Simulation summary

[LDA] GaB5N4Sb2 in Amm2: ΔHf = 0.08 eV atom⁻¹
[PBEsol] h-boron nitride in P6₃/mmc (remark: doubtful: it includes the strain energy of another functional's geometry): ΔHf = -1.32 eV atom⁻¹; vs measured: formation enthalpy -254.4 kJ/mol (hexagonal, 298 K)
[rev-vdW-DF2] ordered Sc₁.₅Al₀.₅BN₃ in Cm: ΔHf = -1.19 eV atom⁻¹
[r2SCAN] TaNbC2 in Imma: ΔHf = -0.72 eV atom⁻¹
[PBE] Al₄C₂Ge in R3m (remark: doubtful: it includes the strain energy of another functional's geometry): ΔHf = 0.12 eV atom⁻¹
[PBE] NiRb₂As₂ in Cmcm: ΔHf = -0.40 eV atom⁻¹
[PET-OMAD-S (machine-learned potential)] Nb3AsP2 in Cm, Cm order with 25% unlike pairs: ΔHf = -0.98 eV atom⁻¹
[r²SCAN+D3(BJ)] ZnSn₅O₆ in P4mm: ΔHf = -1.38 eV atom⁻¹
[PBE] Tm2NdCo11C4 in P6/mmm: ΔHf = -0.15 eV atom⁻¹
[SCAN] AsNbO4 in Pnna (remark: doubtful: it includes the strain energy of another functional's geometry): ΔHf = -2.25 eV atom⁻¹
[r2SCAN] Zn₃Ge₂ in P4/mbm: ΔHf = 0.31 eV atom⁻¹
[SevenNet-l3i5 (machine-learned potential)] MgGeAs₂ (magnesium germanium diarsenide) in Pna2₁: ΔHf = -0.28 eV atom⁻¹
[PBEsol] SrAg2Sn2 in I4/mmm: ΔHf = -0.40 eV atom⁻¹
[PET-OMAD-S (machine-learned potential)] Mg6LuSc in P-6m2: ΔHf = -0.01 eV atom⁻¹
[r2SCAN] NiTiZr₂Si₄ in Pm: ΔHf = -0.63 eV atom⁻¹
[SCAN] Sn₂CO₆ in C222 (remark: doubtful: it includes the strain energy of another functional's geometry): ΔHf = -1.17 eV atom⁻¹
[SevenNet-l3i5 (machine-learned potential)] ordered CuMnAs₀.₅P₀.₅ in P4mm (remark: not the ground state): ΔHf = -0.12 eV atom⁻¹
[SevenNet-l3i5 (machine-learned potential)] IrCuBaAs₂ in I4̄m2: ΔHf = -0.57 eV atom⁻¹
[SevenNet-l3i5 (machine-learned potential)] SnPtCuPd in F4̄3m: ΔHf = -0.38 eV atom⁻¹
[SevenNet-l3i5 (machine-learned potential)] ZnKAs in P6₃/mmc: ΔHf = -0.49 eV atom⁻¹
[MACE-MPA-0 (machine-learned potential)] HgFeAl4S8 in F-43m: ΔHf = -0.80 eV atom⁻¹
[SevenNet-0+D3(BJ) (machine-learned potential)] MgZnSn2O6 in R3: ΔHf = -1.94 eV atom⁻¹
[SevenNet-l3i5 (machine-learned potential)] Sr2HfTiO6 in P4mm: ΔHf = -3.24 eV atom⁻¹
[PBEsol] ScAl6C2Te2 in Pm: ΔHf = -0.01 eV atom⁻¹